At the r2SCAN level, LiPb2B5O10 [P2_1/m] shows a distance between the nearest boron and oxygen atoms of 1.34 Å, a distance between the nearest lithium and oxygen atoms of 1.83 Å and a distance between the nearest lead and oxygen atoms of 2.31 Å.
According to r2SCAN, CaEuAuAs [F-43m] has a distance between the nearest calcium and arsenic atoms of 3.17 Å, a distance between the nearest calcium and gold atoms of 3.17 Å and a distance between the nearest europium and gold atoms of 3.17 Å.
At the r2SCAN level, Nb12Ga3Ge [Pmmm] shows a minimum Nb–Nb interatomic distance of 2.55 Å, a distance between the nearest niobium and germanium atoms of 2.87 Å and a distance between the nearest niobium and gallium atoms of 2.88 Å.
According to r2SCAN, V5Cr4Ir [P4/mmm] has a distance between the nearest vanadium and chromium atoms of 2.50 Å and a distance between the nearest vanadium and iridium atoms of 2.63 Å.
At the r2SCAN level, BaSrIr2 [Amm2] shows a minimum Ir–Ir interatomic distance of 2.41 Å, a distance between the nearest strontium and iridium atoms of 3.07 Å and a distance between the nearest barium and iridium atoms of 3.16 Å.
According to r2SCAN, BaCuMg2Se4 [Cmcm] has a distance between the nearest copper and selenium atoms of 2.38 Å, a distance between the nearest magnesium and selenium atoms of 2.74 Å and a distance between the nearest barium and selenium atoms of 3.22 Å.
According to r2SCAN, ScAg2Ga [F-43m] has a minimum Ag–Ag interatomic distance of 2.84 Å, a distance between the nearest scandium and silver atoms of 2.84 Å and a distance between the nearest scandium and gallium atoms of 2.84 Å.
At the r2SCAN level, NbSn [P2_13] shows a distance between the nearest niobium and tin atoms of 2.76 Å.
According to r2SCAN, Tc2O3F2 [P-1] has a distance between the nearest technetium and oxygen atoms of 1.85 Å and a distance between the nearest technetium and fluorine atoms of 2.04 Å.
At the r2SCAN level, Sc3HfPt2 [Pmc2_1] shows a distance between the nearest hafnium and platinum atoms of 2.66 Å and a distance between the nearest scandium and platinum atoms of 2.67 Å.
According to r2SCAN, ScPd3Cu2 [Cmmm] has a distance between the nearest palladium and copper atoms of 2.59 Å and a distance between the nearest scandium and palladium atoms of 2.63 Å.
According to r2SCAN, Hf6Co2N [P2_1/c] has a distance between the nearest hafnium and nitrogen atoms of 2.21 Å and a distance between the nearest hafnium and cobalt atoms of 2.50 Å.
According to r²SCAN+U, Ag2FeTeO6 [R-3] has a distance between the nearest tellurium and oxygen atoms of 1.93 Å, a distance between the nearest iron and oxygen atoms of 2.04 Å and a distance between the nearest silver and oxygen atoms of 2.27 Å.
According to r2SCAN, Fe3Pd2Pt2 [C2/m] has a distance between the nearest iron and platinum atoms of 2.61 Å and a distance between the nearest iron and palladium atoms of 2.64 Å.
According to r2SCAN, Mg2TiCo5B2 [P4/mbm] has a distance between the nearest cobalt and boron atoms of 2.02 Å, a distance between the nearest titanium and cobalt atoms of 2.48 Å and a distance between the nearest magnesium and boron atoms of 2.51 Å.
According to r2SCAN, Sr2AuAl6Si4 [R-3m] has a distance between the nearest aluminum and silicon atoms of 2.52 Å, a distance between the nearest gold and aluminum atoms of 2.58 Å and a distance between the nearest strontium and silicon atoms of 3.18 Å.
According to r2SCAN, Ti3MoAl2 [P-3m1] has a distance between the nearest titanium and aluminum atoms of 2.66 Å and a distance between the nearest titanium and molybdenum atoms of 2.76 Å.
According to r2SCAN, Li3Pm2ErSe6 [C2/m] has a distance between the nearest lithium and selenium atoms of 2.81 Å, a distance between the nearest erbium and selenium atoms of 2.84 Å and a distance between the nearest promethium and selenium atoms of 2.92 Å.
At the r2SCAN level, FrHgF4 [C2/c] shows a distance between the nearest mercury and fluorine atoms of 2.04 Å and a distance between the nearest francium and fluorine atoms of 3.04 Å.
At the r2SCAN level, Ni5SiAs [P4/mmm] shows a distance between the nearest nickel and arsenic atoms of 2.34 Å, a minimum Ni–Ni interatomic distance of 2.43 Å and a distance between the nearest nickel and silicon atoms of 2.43 Å.
At the r²SCAN+U level, LuTiF6 [Immm] shows a distance between the nearest titanium and fluorine atoms of 1.97 Å and a distance between the nearest lutetium and fluorine atoms of 2.12 Å.
According to r2SCAN, Ca2MgCu3As4 [P-4m2] has a distance between the nearest copper and arsenic atoms of 2.39 Å, a distance between the nearest magnesium and arsenic atoms of 2.61 Å and a distance between the nearest calcium and copper atoms of 3.21 Å.
At the r2SCAN level, SrCa4Co2N4 [P4/ncc] shows a distance between the nearest cobalt and nitrogen atoms of 1.79 Å, a distance between the nearest calcium and nitrogen atoms of 2.42 Å and a distance between the nearest strontium and nitrogen atoms of 2.75 Å.
At the r2SCAN level, Pd12AgAl3 [P4/mmm] shows a distance between the nearest palladium and aluminum atoms of 2.70 Å, a minimum Pd–Pd interatomic distance of 2.71 Å and a distance between the nearest palladium and silver atoms of 2.77 Å.